compound; space group; theory; result
Ca2Au4Ga3Sn; P-4m2; r2SCAN; "electrons per atom (filled shells, Sn 5s) 1.5; band centre from the Fermi level (filled shells, Sn 5s) -7.61 eV; electrons per atom (filled shells, Sn 5p) 3.0; band centre from the Fermi level (filled shells, Sn 5p) -3.47 eV"
Y2In5Sn; Pbam, No. 55; r2SCAN; "electrons per atom (filled shells, Sn 5s) 1.4; band centre from the Fermi level (filled shells, Sn 5s) -7.29 eV; electrons per atom (filled shells, Sn 5p) 2.5; band centre from the Fermi level (filled shells, Sn 5p) -3.01 eV"
Sc4SnSiC2; P-6m2, No. 187; r2SCAN; "electrons per atom (filled shells, Sc 3d) 1.7; electrons per atom (filled shells, Sn 5s) 1.5; band centre from the Fermi level (filled shells, Sn 5s) -7.04 eV; electrons per atom (filled shells, Sn 5p) 2.9; electrons per atom (filled shells, Si 3p) 3.0; band centre from the Fermi level (filled shells, Si 3p) -2.00 eV"
Pt2TiSn; Cmcm, No. 63; r2SCAN; "electrons per atom (filled shells, Sn 5p) 2.7; band centre from the Fermi level (filled shells, Sn 5p) -4.02 eV"
La6YTe8; Fm-3m, No. 225; r²SCAN+rVV10; "electrons per atom (filled shells, La 5d) 2.1; electrons per atom (filled shells, La 4f) 0.2; band centre from the Fermi level (filled shells, La 4f) -2.25 eV; electrons per atom (filled shells, Y 4d) 1.9; electrons per atom (filled shells, Te 5s) 1.6; band centre from the Fermi level (filled shells, Te 5s) -12.05 eV"
BaPtBiAs; Cmcm; r²SCAN+rVV10; "electrons per atom (filled shells, Bi 6p) 3.8; band centre from the Fermi level (filled shells, Bi 6p) -2.65 eV; electrons per atom (filled shells, As 4s) 1.8; band centre from the Fermi level (filled shells, As 4s) -11.27 eV; electrons per atom (filled shells, As 4p) 3.8; band centre from the Fermi level (filled shells, As 4p) -3.79 eV"
Rb2SrPa2O7; I4/mmm, No. 139; r2SCAN; "electrons per atom (filled shells, Rb 4p) 5.9; band centre from the valence band top (filled shells, Rb 4p) -9.83 eV; electrons per atom (filled shells, Pa 6d) 1.7; band centre from the valence band top (filled shells, Pa 6d) -3.00 eV; electrons per atom (filled shells, Pa 5f) 1.5; band centre from the valence band top (filled shells, Pa 5f) -1.67 eV"
Rh2NbIn; P4/mmm; r2SCAN; "electrons per atom (filled shells, In 5p) 2.1; band centre from the Fermi level (filled shells, In 5p) -4.00 eV"
Ag2MnAuCl8; P-1, No. 2; r²SCAN+U; "electrons per atom (filled shells, Cl 3p) 5.5; band centre from the valence band top (filled shells, Cl 3p) -2.66 eV"
K4MnMo3O12; P-1; r²SCAN+U; "electrons per atom (filled shells, K 3p) 6.0; band centre from the valence band top (filled shells, K 3p) -12.47 eV; electrons per atom (filled shells, Mn 3d) 5.1; band centre from the valence band top (filled shells, Mn 3d) -2.27 eV; electrons per atom (filled shells, Mo 4d) 3.4; band centre from the valence band top (filled shells, Mo 4d) -4.85 eV"
EuTc(PO4)2; C2/m, No. 12; r2SCAN; "electrons per atom (filled shells, P 3p) 1.0; band centre from the Fermi level (filled shells, P 3p) -7.95 eV; electrons per atom (filled shells, O 2p) 5.0; band centre from the Fermi level (filled shells, O 2p) -5.76 eV"
SrLa2ZnO5; I4/mcm, No. 140; r2SCAN; "electrons per atom (filled shells, La 5d) 1.2; band centre from the valence band top (filled shells, La 5d) -2.30 eV; electrons per atom (filled shells, La 4f) 0.2; band centre from the valence band top (filled shells, La 4f) -1.40 eV; electrons per atom (filled shells, Zn 3d) 9.9; band centre from the valence band top (filled shells, Zn 3d) -4.78 eV"
Ra2YBiO6; Fm-3m, No. 225; r2SCAN; "electrons per atom (filled shells, Y 4d) 1.4; band centre from the valence band top (filled shells, Y 4d) -2.12 eV; electrons per atom (filled shells, Bi 6s) 0.9; band centre from the valence band top (filled shells, Bi 6s) -8.19 eV; electrons per atom (filled shells, Bi 6p) 1.1; band centre from the valence band top (filled shells, Bi 6p) -3.52 eV"
TaPd2Cu2; C2/m, No. 12; r2SCAN; "electrons per atom (filled shells, Ta 5d) 4.0; band centre from the Fermi level (filled shells, Ta 5d) -3.09 eV; electrons per atom (filled shells, Pd 4d) 9.2; band centre from the Fermi level (filled shells, Pd 4d) -3.70 eV; electrons per atom (filled shells, Cu 3d) 9.7; band centre from the Fermi level (filled shells, Cu 3d) -3.11 eV"
TlAlSe2; C2/c, No. 15; r²SCAN+rVV10; "electrons per atom (filled shells, Tl 6s) 1.9; band centre from the valence band top (filled shells, Tl 6s) -4.42 eV; electrons per atom (filled shells, Tl 6p) 0.9; electrons per atom (filled shells, Al 3p) 1.7; electrons per atom (filled shells, Se 4p) 4.6; band centre from the valence band top (filled shells, Se 4p) -2.28 eV"
C13H11NO; P-1, No. 2; r²SCAN+rVV10; "electrons per atom (filled shells, C 2p) 2.8; band centre from the valence band top (filled shells, C 2p) -4.64 eV; electrons per atom (filled shells, H 1s) 0.7; band centre from the valence band top (filled shells, H 1s) -5.82 eV; electrons per atom (filled shells, O 2p) 4.7; band centre from the valence band top (filled shells, O 2p) -3.05 eV"
Ba2BiNbO6; R-3, No. 148; r2SCAN; "electrons per atom (filled shells, Nb 4d) 2.6; band centre from the valence band top (filled shells, Nb 4d) -4.42 eV; electrons per atom (filled shells, O 2p) 5.1; band centre from the valence band top (filled shells, O 2p) -2.95 eV"
Ba5Ga2Bi5; C2/m; r²SCAN+rVV10; "electrons per atom (filled shells, Ba 5p) 6.0; band centre from the Fermi level (filled shells, Ba 5p) -13.84 eV; electrons per atom (filled shells, Ga 4s) 1.5; band centre from the Fermi level (filled shells, Ga 4s) -5.60 eV; electrons per atom (filled shells, Ga 4p) 2.2; electrons per atom (filled shells, Bi 6s) 1.8"
Sc4InGaC2; P-6m2, No. 187; r2SCAN; "electrons per atom (filled shells, Sc 3d) 1.7; electrons per atom (filled shells, In 5s) 1.3; band centre from the Fermi level (filled shells, In 5s) -4.80 eV; electrons per atom (filled shells, In 5p) 2.3; band centre from the Fermi level (filled shells, In 5p) -1.90 eV; electrons per atom (filled shells, Ga 4s) 1.4"
FeRuSb6; C2/m, No. 12; r²SCAN+rVV10; "electrons per atom (filled shells, Sb 5p) 3.3; band centre from the Fermi level (filled shells, Sb 5p) -2.82 eV"
Ba3Pu2O7; C2/m, No. 12; r²SCAN+U; "electrons per atom (filled shells, Ba 5p) 5.9; band centre from the valence band top (filled shells, Ba 5p) -12.43 eV; electrons per atom (filled shells, Pu 6d) 1.5; band centre from the valence band top (filled shells, Pu 6d) -3.64 eV; electrons per atom (filled shells, Pu 5f) 4.9; band centre from the valence band top (filled shells, Pu 5f) -1.16 eV"
C16H24B2P2; P-1, No. 2; r²SCAN+rVV10; "electrons per atom (filled shells, P 3p) 2.7; band centre from the valence band top (filled shells, P 3p) -4.33 eV"
NaAgRuBr6; P-31c; r²SCAN+rVV10; "electrons per atom (filled shells, Ag 4d) 9.9; band centre from the valence band top (filled shells, Ag 4d) -2.67 eV; electrons per atom (filled shells, Ru 4d) 6.5; band centre from the valence band top (filled shells, Ru 4d) -3.05 eV; electrons per atom (filled shells, Br 4p) 5.4; band centre from the valence band top (filled shells, Br 4p) -2.47 eV"
Fe4Co8Al3Si; R-3m; r2SCAN; "electrons per atom (filled shells, Fe 3d) 6.6; band centre from the Fermi level (filled shells, Fe 3d) -3.36 eV; electrons per atom (filled shells, Co 3d) 7.9; band centre from the Fermi level (filled shells, Co 3d) -2.27 eV; electrons per atom (filled shells, Al 3p) 2.7; band centre from the Fermi level (filled shells, Al 3p) -3.94 eV"